DFT results

## SrCuScTe₂S (space group Cmcm, no. 63)
r²SCAN results
distance to the next valence band: 0.10 eV